Computed values

[r²SCAN] cubic GaAs, (Hᵢ–B_Ga) defect complex, ground-state configuration in each charge state: lowest principal value of the elastic dipole (positive if it expands the crystal) (charge +1, Fermi level at the valence band top) = -5.4 eV, middle principal value of the elastic dipole (positive if it expands the crystal) (charge +1, Fermi level at the valence band top) = -5.4 eV, highest principal value of the elastic dipole (positive if it expands the crystal) (charge +1, Fermi level at the valence band top) = -0.5 eV
[ωB97X-D3(BJ)] gaseous Ti(OtBu)⁺, triplet, rearranged, cation of: (tert-butoxo)titanium: Hirshfeld charge on the Ti atom = 0.85 e, Hirshfeld spin population on the Ti atom = 1.91
[B2GP-PLYP-D3(BJ)//ωB97X-D3(BJ)] the gas-phase dissociative ionization e⁻ + CoCp(CO) → Co(CO) + Cp⁺ + 2 e⁻ (remark: not checked against measurements): thermochemical threshold energy at 0 K = 12.26 eV
[B2GP-PLYP-D3(BJ)//ωB97X-D3(BJ)] dissociation of GaBr₂I into GaBr₂ and I in the gas phase (remark: not checked against measurements): bond dissociation energy at 0 K = 2.88 eV
[r²SCAN] amorphous InGaZnO_x (In/Ga/Zn molar ratio 1/3/2), Ga atom (with a share of the trapped electrons; neighbours O at 1.83, 1.88 and 1.89 Å; nearest metal In at 2.57 Å; 2.67 Å from the defect) at an O vacancy holding one H (charge -1; as H on metal; the missing O was bonded to 2 Ga and 1 Zn; nearest metals Zn at 1.9 Å, Ga at 2.0 Å, Ga at 2.7 Å, Ga at 3.2 Å and In at 3.4 Å) (remark: a learned potential made the glass; metals trap two of the electrons, and in HSE06 such forms are almost never as stable as charge +1): gain of s electrons in the atom's sphere (relative to the same atom without the defect) = 0.09
[ωB97M(2)//PBE0-D3(BJ)] the gas-phase reaction Ag(OEt) → Ag + OEt (remark: not checked against measurements): bond dissociation enthalpy at 298 K = 181.8 kJ/mol
[RPBE//r2SCAN+rVV10] clean TiN(100) surface, reaction C4H9S* + H2 → BuSH + H* at a full inhibitor layer of butanethiol (bound by BuSH → C4H9S* + ½ H2; 5.6 per nm²), lateral cell area: 1.78 nm² (remark: r2SCAN+rVV10 missed its lab check on layers' densities and losses): reaction energy (from the separated reactants to the adsorbed products) = 1.10 eV, reaction energy (from the separated reactants to the separated products) = -0.54 eV, desorption energy of the gaseous product = -1.64 eV
[HSE06 on r2SCAN geometries] amorphous In-Ga-Zn oxide (In:Ga:Zn = 10:1:1), In atom (bonded to 4 O; 2.49 Å from the defect) at an O vacancy holding two H (charge 0; as two H on metals; the missing O was bonded to 3 In; nearest metals In at 1.7 Å, In at 2.3 Å, In at 2.3 Å, In at 3.1 Å and In at 3.6 Å) (remark: such values missed their lab check, which had only other elements; a learned potential made the glass): quadrupole coupling C_Q of ¹¹⁵In = 347 MHz
[DD-RSH-CAM] α-Al2O3 in R-3c, K on Al's site: highest stable charge = 3 e, lowest stable charge = -2 e
[ωB97M(2)//PBE0-D3(BJ)] gas-phase reaction Zr(NMe2)3(OtBu) → Zr(NMe2)3(OH) + Me2C=CH2 (remark: not checked against measurements): reaction enthalpy at 298 K = 77.7 kJ/mol
[r2SCAN+rVV10] otherwise H-covered Si(001)-2×1 with rebonded SB steps, reaction BH3(g) → BH2* + H* (dissociative adsorption; BH2 goes to the Ge atom and H to the Si atom) at two neighbouring rebonded atoms at a step's foot (bare Si and bare Ge), 4.73 nm² cell: length of the new B-Ge bond in the product = 1.98 Å, length of the new H-Si bond in the product = 1.49 Å
[scalar-relativistic r2SCAN] an isolated pair of neutral Sr and Xe atoms, lowest electronic state found: highest occupied orbital energy (0.35 Å apart) = -3.97 eV, highest occupied orbital energy (0.4 Å apart) = -3.37 eV, highest occupied orbital energy (0.45 Å apart) = -4.37 eV, highest occupied orbital energy (0.5 Å apart) = -4.67 eV, highest occupied orbital energy (0.6 Å apart) = -3.98 eV, highest occupied orbital energy (0.7 Å apart) = -3.44 eV
[PBE0-D3(BJ)] gaseous MoOF: energy of the broken-symmetry doublet relative to the quartet = 52.0 kJ/mol
[r²SCAN] a-InGaZnO₄ at a low density of 4.75 g/cm³, O atom (bonded to 2 In and 1 Ga; 3.60 Å from the defect) at an O vacancy holding one H (charge -1; as H on metal; the missing O was bonded to 3 In; nearest metals In at 2.0 Å, In at 2.6 Å, In at 2.9 Å, Zn at 3.1 Å and In at 3.6 Å) (remark: such values missed their lab check; a learned potential made the glass; metals trap two of the electrons, and in HSE06 such forms are almost never as stable as charge +1): quadrupole coupling C_Q of ¹⁷O = 4.45 MHz, field-gradient asymmetry η = 0.28
[r2SCAN (VASP)] Ge in #227, Ge-site Sb at the (111) ISF, 0 charge state, its own carrier present, heavy-doping regime (remark: not checked against measurements): segregation energy (on the site nearest the fault plane, negative if bound) = -0.073 eV
[harmonic transition-state theory on RPBE//rev-vdW-DF2] reaction Mo(N(CH3)2)4* → Mo(CH3NCH2)(N(CH3)2)3* + H* on Mo(110) precovered with 3.4 C2H5 per nm², simulation cell of 1.75 nm² in the surface plane (remark: may be too fast, as any rise to the separated fragments isn't counted): log10 of the reaction probability per collision from the gas (300 °C, if the layer doesn't block it) = -26.8
[PBEsol on HSE06 geometries] wurtzite GaN in #186, (v_Ga–B_Ga) defect complex, charge -2, spin 1/2, about C1 symmetry, nucleus: Ga with 4 N at 1.93 to 1.99 Å, 4.36 Å from the atom with the most spin: quadrupole coupling eQVzz/h of ⁶⁹Ga = 6.11 MHz, net spin on the atom (in its Voronoi cell) = 0.011 electrons
[LAK + Boltzmann transport] Si-terminated C54 TiSi2(010) under a thin melt-quenched SiO2 layer, layer of 39 atoms per nm², mean of 2 samples, cut with its top layer 0.72 Å above the next (Ti) layer, 163 Å² surface cell, with a the shortest axis and c the longest (remark: the same calculation in r2SCAN missed its lab check on pure metals; a learned potential made the layer; the bare face reconstructs in this cell): diffuseness 1 - p of electron scattering (share of drift momentum lost, 0 if specular) = 0.798, added resistivity times thickness per surface of a thick film (averaged over current directions) = 15.46 μΩ cm nm, added resistivity times thickness per surface of a thick film (current along [100]) = 14.98 μΩ cm nm, added resistivity times thickness per surface of a thick film (current along [001]) = 15.97 μΩ cm nm
[transition-state theory on optB88-vdW//r2SCAN+rVV10] amorphous HfO2 with 6.7 OH per nm², bis(cyclopentadienyl)dimethylhafnium adsorbed on a full inhibitor layer of acetylacetone (enol) (bound by Hacac + OH* → C5H7O2* + H2O; 3.3 per nm²), 1.19 nm² cell, gas at 10 Pa (remark: not checked against measurements; one patch of a glass that a learned potential made; with estimated vibrations): log10 of the equilibrium fractional coverage by the intact molecule, ignoring reactions (250 °C) = -6.6
[RPBE on r2SCAN+rVV10 geometries] one Zr atom on free-standing pristine monolayer 1T-SnS2 (remark: not checked against measurements; a trap on the path costs more to leave; assumes that the spin changes freely): barrier to pass through the sheet from where it lands = 1.54 eV
[RPBE on r2SCAN geometries] initially clean asymmetric-dimer Si(100)-p(2×2) with Cl added to a coverage of 10.2 × 10¹⁴ atoms/cm², recoil ejection of SiCl3 from the surface, whole SiCl₃ group kicked along the outward surface normal, 1 Si–Si bond to the surface, group's Si atom 1.03 Å below the topmost atom, 1.18 nm² cell, 0 K (remark: the same calculation in r2SCAN missed its lab check on differences between elements' cohesive energies): frozen-atom removal energy (to take neutral SiCl3 far away with every atom frozen) = 1.94 eV
[RPBE] HCl adsorbed on bare WC(0001), ending in W, coverage 1.14 per nm², reacted: split into Cl (on W) and H (on W), 1 Cl-H bond opened (remark: the same calculation in r2SCAN+rVV10 missed its lab check; other products may be lower): reactive adsorption energy from the gas (negative if exothermic) = -2.53 eV
[B2GP-PLYP-D3(BJ)//ωB97X-D3(BJ)] gas-phase dissociation Mo(Me-amd)2 → Mo(Me-amd) + Me-amd, Me-amd: N,N'-dimethylacetamidinato (remark: not checked against measurements): bond dissociation energy at 0 K = 5.07 eV
[r2SCAN ΔSCF on r2SCAN+rVV10 geometries] Ru(0001)-p(2×2)-O (θ = 1/4, hcp sites), C atom (bonded to 3 H and C) of intact adsorbed EtSH, adsorbed at an areal density of 0.99/nm² (remark: its lab check passed, but had no case like this): core-level C 1s binding energy (from the Fermi level, calibrated to one measured line) = 284.74 eV
[r2SCAN molecular dynamics] SiC in #216, recoil event initiated on the carbon sublattice, 4-fold coordinated by Si, 184 atoms in the cell, 0 K, knock-on direction ≈3° from [1̄1̄1̄] and 3° from an outward bond vector, Si atom 1.9 Å ahead and 0.1 Å off that line, one run with recoil energy 46.9 eV: distance of the struck atom from its site (at 269.8 fs) = 0.28 Å
[r²SCAN] substitutional fluorine impurity (F_O) in an amorphous oxide of Ga and Zn in the atomic ratio 5:1, charge -1, as a fluoride ion, with two electrons trapped near it, with F bonded to Ga at 1.90 Å, Ga at 2.05 Å (remark: a learned potential made the glass): highest harmonic wavenumber of the defect's atoms, with the host held = 437 cm-1, Bader charge of that F = -0.81 e
[GGA-PBEsol] C in #227, Feᵢ, at the lowest point of the migration energy curve (remark: a rival form or path lies close; the same calculation in r2SCAN missed its lab check): relaxation volume (charge 0) = 15.1 Å³
[r²SCAN] a-InZnO (In:Zn = 1:1), O atom (bonded to 4 Zn; 3.07 Å from the defect) at an O vacancy holding one H (charge +1; as H on metal; the missing O was bonded to 3 In and 1 Zn; nearest metals Zn at 2.0 Å, In at 2.2 Å, In at 2.2 Å, In at 2.7 Å and Zn at 3.3 Å) (remark: not checked against measurements; a learned potential made the glass; without the cell's charged background, about 0.2 eV higher per unit of positive charge; with the core hole its sign may differ): initial-state O 1s binding-energy shift (relative to its element's mean in the defect-free film) = -0.17 eV, initial-state O 1s binding-energy shift (relative to the same atom without the defect) = 0.07 eV
[RPBE] MgAl₂ in #141 (remark: not checked against measurements): electron-phonon coupling constant λ = 0.499, transport electron-phonon coupling constant λ_tr (along a) = 0.439, transport electron-phonon coupling constant λ_tr (along c) = 0.446, logarithmic average phonon energy ω_log = 20.3 meV
[r²SCAN] Sb-substituted ZnO (P63mc, Zn-site dopant fraction 1.39%, dopant density 5.9×10²⁰ cm⁻³), without spin-orbit coupling, r2SCAN cell size and shape kept as before doping, periodically spaced neutral dopants, local point group 3m (remark: not checked against measurements; another form is close in energy, and other methods may prefer it): shift on doping of the lowest level into which the valence band edge splits = -0.273 eV, spectral weight of the lowest level into which the valence band edge splits = 14 %, shift on doping of the second-lowest level into which the valence band edge splits = 0.037 eV, spectral weight of the second-lowest level into which the valence band edge splits = 81 %
[r2SCAN ΔSCF on r2SCAN+rVV10 geometries] hydroxylated anatase TiO₂(001) surface (4.7 terminal OH/nm²), surface O atom (bonded to Ti, and to Ti of the adsorbate; accepting an H bond from O; 0.3 Å below the adsorbate-free surface's top heavy atom) beside the adsorbed product of the step O-H* + O-Ti(NMe2)3* → (O)2Ti(NMe2)2* + HNMe2 (earlier: Ti(NMe2)4 binds at O-H and loses NMe2 as HNMe2), adsorbed at an areal density of 0.78/nm² (remark: its lab check passed, but had no case like this; the real surface's full reconstruction is left out; the product may have lower forms): core-level O 1s binding energy (from the vacuum level of the adsorbate-free surface, calibrated to one measured line) = 535.86 eV, core-level O 1s binding-energy shift (relative to the substrate's own line) = 0.21 eV, initial-state part of the O 1s shift (relative to the substrate's own line) = -0.03 eV, final-state (screening) part of the O 1s shift (relative to the substrate's own line) = 0.24 eV
[r2SCAN+rVV10] Er-doped monoclinic Hf₀.₅Zr₀.₅O₂ (P21/c) with Er on 18.8% of cation sites and charge-compensating vacancies on 4.69% of O sites, 0 GPa, Hf₁₃Zr₁₃Er₆O₆₁ quasirandom supercell, single configuration: density = 8.011 g/cm³, effective polar phonon frequency = 337 cm-1